Calculated properties

With harmonic transition-state theory on optB88-vdW//rev-vdW-DF2, we obtain for the reaction Ni(CH2CHCH2)2* → Ni(CH2CHCH2)* + CH2CHCH2* on Ni/Si-terminated NiSi(111) precovered with 5.2 CH3 per nm² (1.16 nm² cell) (remark: the same calculation in rev-vdW-DF2 missed its lab check on clean surfaces' barriers; the saddle has no imaginary mode on a rigid slab; the surface itself rearranges; the layer rearranges into a higher form than its reference, and a lower one may exist; getting through the layer probably has a higher barrier; the saddle is mainly another motion than the bond's breaking; may be too fast, as any rise to the separated fragments isn't counted) a decadic logarithm of the forward rate coefficient in s⁻¹ at 200 °C of 2.5, a decadic logarithm of the forward rate coefficient in s⁻¹ at 300 °C of 3.6, a decadic logarithm of the forward rate coefficient in s⁻¹ at 400 °C of 4.4 and a decadic logarithm of the reactive sticking coefficient at 300 °C in the absence of blocking by the layer of -7.6.
Calculations on the band of the Al-O stretch of OH bonded to two Al (mixed with the bend of OH bonded to two Al; 3 modes per cell) at the reacting site after the step O-H* + MoCl5 → O-MoCl4* + HCl on hydroxylated α-Al<sub>2</sub>O<sub>3</sub>(0001) (15.3 bridging OH/nm²) (1.4 nm² cell) with r²SCAN+rVV10 (remark: the product may have lower forms) yield an avg. bond length (stretching bonds) of 1.788 Å and a k<sub>∥</sub> (Cartesian, interatomic, along the bond) of 13.1 eV/Å².
With optB88-vdW//rev-vdW-DF2, we obtain for SiH<sub>2</sub>Cl<sub>2</sub>* → SiH<sub>2</sub>Cl* + Cl* on δ-Ni<sub>2</sub>Si(100) (b < a < c), Ni-terminated, 13.4 Si nm⁻² precoverage (1.05 nm² cell) (remark: not checked against measurements; the surface itself rearranges) a surface reaction energy ΔE, each adsorbate in its own cell of -1.27 eV.
With r²SCAN+rVV10, we obtain for the band of the O-H stretch of hydrogen-bonded OH bonded to Si (the lower in wavenumber of 2 such; one mode per cell) at the reacting site after the step O-H* + O-Hf(OH)3* → (O)2Hf(OH)2* + H2O (earlier: HfCl4 binds at O-H and loses Cl as HCl, then H2O replaces the grafted group's Cl with OH, releasing HCl (three times)) on amorphous SiO2 with 4.1 OH per nm² (1.5 nm² cell) (remark: such values missed their lab check in r2SCAN+rVV10; one small patch, and a learned potential made the glass; the product may have lower forms) an ω<sub>harm</sub> of 3245 cm⁻¹ and a harmonic wavenumber after deuteration (H → D) of 2370 cm⁻¹.
With r2SCAN meta-GGA, we obtain for a single F-for-O substitution in a low-density model of amorphous InGaZnO<sub>4</sub> at 5.53 g/cm³ (mean over sites) (remark: a learned potential made the glass; not checked against measurements; a lower hop is often missed; one hop doesn't show how mobile it is; the sites that gave a value needn't be typical) a lowest energy barrier for one F jump between sites at charge state +1 of 1.39 eV.
With binary-encounter-Bethe (BEB) theory on G0W0 levels//ωB97X-D3(BJ), we obtain for gaseous Si(OH)(OtBu)2 (name: bis(tert-butoxo)(hydroxo)silicon) (remark: not checked against measurements) a total ionisation cross section σ<sub>ion</sub> for 8 eV electrons of 0.0428 Å², a total ionisation cross section σ<sub>ion</sub> for 10 eV electrons of 0.282 Å², a total ionisation cross section σ<sub>ion</sub> for 12 eV electrons of 0.861 Å², a total ionisation cross section σ<sub>ion</sub> for 15 eV electrons of 3.56 Å², a total ionisation cross section σ<sub>ion</sub> for 20 eV electrons of 10.5 Å² and a total ionisation cross section σ<sub>ion</sub> for 30 eV electrons of 20.8 Å².
With rev-vdW-DF2, we obtain for HfNI<sub>2</sub>* → HfNI* + I* on Hf/N-terminated HfN(100) a breaking Hf-I bond distance at the TS of 3.66 Å, a TS imaginary mode frequency with a frozen slab (absolute value) of 23 cm⁻¹, a net Bader charge on the adsorbate in the activated complex of -1.21 e and a change in forward activation energy on including zero-point energy of -0.01 eV.
With PBEsol on rescaled r²SCAN geometries, we obtain for a free-standing 1.29 nm thick (001) film of Pt2Si (I4/mmm) (9 atomic layers, both faces Si-terminated) a density of states at the Fermi level of 0.299 states/(eV atom).
Calculations on the sublimation Ti2(dmae)4(C2H4O2)2(s) → Ti2(dmae)4(C2H4O2)2(g) (C2H4O2 has SMILES [O-]CC[O-]) (molecular crystal, space group P-1, 1 formula unit per primitive cell) with rev-vdW-DF2 (remark: this method missed its lab check on differences between like compounds) yield a change in zero-point vibrational energy (ZPVE) upon sublimation of -3.5 kJ/mol.
With r2SCAN meta-GGA, we obtain for an O atom (bonded to 1 Ga and 2 Zn; to 1 Ga and 3 Zn without the defect; 2.77 Å from the defect) at an O vacancy holding one H (charge +1; as H on metal; the missing O was bonded to 1 Ga and 3 Zn; nearest metals Zn at 1.7 Å, Zn at 2.0 Å, Ga at 2.1 Å, Zn at 2.9 Å and Ga at 3.4 Å) in non-crystalline Ga-Zn oxide of metal composition Ga:Zn = 1:1 (remark: such values missed their lab check; a learned potential made the glass) a C_Q (e²qQ/h) of ¹⁷O of 2.95 MHz and a η<sub>Q</sub> of 0.68.
With BEEF-vdW on rescaled rev-vdW-DF2 geometries, we obtain for a single Zr-for-Si substitution in the terminating Si plane of PtSi(011) (axes b < a < c) (remark: the same calculation in rev-vdW-DF2 missed its lab check on pure metals) a ΔE<sub>sub</sub> (Zr from Zr(s), Si to Si(s)) of 0.19 eV and an energy of the impurity at this site relative to the same kind of site 5.1 Å deep (negative means more stable here) of -0.14 eV.
Calculations on interstitial O in the Rh(111) subsurface (the most weakly bound atom of an adsorbed layer of 14.2 O atoms/nm² (8 per cell), with the others left on the surface, most stable site up to 2.15 Å deep) with r²SCAN+rVV10 on rescaled rev-vdW-DF2 geometries (remark: the same calculation in rev-vdW-DF2 missed its lab check on pure metals; the slab may have a lower magnetic state) yield an E<sub>rel</sub> with respect to O_ads of 1.42 eV.